Simulation summary

* singly coordinated O bonded to one Al near the a-Al2O3/monolayer WSe2 interface, at a depth of 1.2 Å in amorphous Al2O3 from interface 2: HSE06+D3(BJ) (remark: one site in one model; one charge is only metastable; the defect moves or rebonds away from this site; not converged with the cell's size; this method missed its lab check) ε(+1/-1) − E_VBM (monolayer WSe2) -1.04 eV, transition level below conduction band of monolayer WSe2 (+1/-1) 2.79 eV, trap energy ET − EV for the +1/-1 transition, with respect to the a-Al2O3 valence band 1.18 eV, (+1/-1) charge transition level below the CBM of amorphous Al2O3 4.26 eV
* Se vacancy with added F near the interface of amorphous HfO2 on monolayer WSe2, interface 1, 1.6 Å deep in the monolayer WSe2: HSE06+D3(BJ) (remark: one site in one model; one charge is only metastable; includes a wider rearrangement of the stack; its depth differs with its charge; this method missed its lab check) ε(0/-1) − E_VBM (monolayer WSe2) -0.26 eV
* a Se vacancy near the interface of h-BN on monolayer WSe2, 1.6 Å into the monolayer WSe2 from interface 2, at a site bonded to 3 W: r2SCAN+rVV10 (remark: one site in one model; not converged with the cell's size; the same calculation in HSE06 missed its lab check) ε(0/-1) − E_VBM (monolayer WSe2) 1.11 eV